Simulation summary

- Ba2SrLu4O9 (R3): DFT-PBEsol mean electron mass 0.41 m_e
- CsK2AsO4 (I-42m): DFT-HSE06 mean electron mass 0.43 m_e